DFT (LDA) gives a 2D sheet of SbN (remark: doubtful: it relaxed to a cell whose proportions differ from the given one's by over 8%) an ionization energy of 4.94 eV.

DFT-r2SCAN predicts that the (1 0 1) InTe surface [I4/mcm, No. 140] (t_film = 5.4 Å) has an ionization energy of 4.77 eV.

DFT-PBE gives the (0 1 0) Ba2LaNbO6 surface [C2/m, No. 12] (t_film = 12.3 Å) a mean distance to the nearest neighbour of 2.175 Å, a distance between the film's outermost nuclei of 11.51 Å and a shortest distance between two atoms of 1.845 Å.

DFT-PBE gives As_{Bi} in a sheet of LaBiO2I2 (on 1 of 4 sublattice sites) a lattice constant a of 4.172 Å, a height between the outermost atoms of 6.228 Å, a mean distance from the doped site to its 4 nearest neighbours of 2.352 Å and a change in area per atom of 3.136 %.

DFT-PBE predicts that the (101) surface of PtAu [P4/mmm] (6.4 Å film) has a surface energy of 1.61 J/m2.

PET-OMat-S (machine-learned potential) predicts that a neutral Cr-on-Mo antisite in W2MoCrN4 [P3m1] (32-atom cell, from the pure elements) has a defect formation energy of -0.10 eV.

PBE+D3(BJ) gives the (0001) β-Ge3N4 surface [P6_3/m, No. 176] (t_film = 7.7 Å) (remark: doubtful: it includes the strain energy of another functional's geometry) a surface energy of 2.27 J/m2.

DFT-PBEsol predicts that the (0 0 1) CoPtGeSi surface [P2_1, No. 4] (t_film = 11.0 Å) has a surface energy of 1.10 J/m2.

DFT-r2SCAN gives Te substituting for S (next to 1 Cd and 3 Mg) in MgCdS2 [P3m1] (1 in 18) a substitution energy of 1.21 eV.

MACE-MPA-0 (machine-learned potential) predicts that ordered Zr0.5Hf0.5O2 [I4_1/a, No. 88] has an energy of formation of -3.59 eV/atom.

DFT-r2SCAN gives neutral V_{Mg} in SrMg2Bi2 [P-3m1, No. 164] (30-atom supercell, elemental reference states) a defect formation energy of 2.34 eV.

DFT-PBE gives a sheet of CdSnCl4 an electron affinity of 3.80 eV.

DFT-PBEsol predicts that rutile (TiO2) has an energy of formation of -3.14 eV/atom. In experiments on it, the formation enthalpy is -218 kcal/mol (rutile, 298 K).

PW91 gives the (110) surface of Mo [Im-3m] (11.2 Å film) (remark: doubtful: it includes the strain energy of another functional's geometry) a surface energy of 2.82 J/m2. When Mo (bcc, Im-3m) is measured, the mean surface energy is 2.2 J/m².

DFT-PBEsol predicts that Pb2AlTaO6 [P4/mmm] has a lattice constant a of 3.944 Å, a lattice constant c of 7.813 Å, a density of 9.814 g/cm³, a mean distance to the nearest neighbour of 2.082 Å and a mean distance from Ta to its 6 nearest neighbours of 1.976 Å.

PET-MAD-S 1.6 (machine-learned potential) predicts that Y2ClF [R3m, No. 160] has a volume of 23.8 Å³/atom.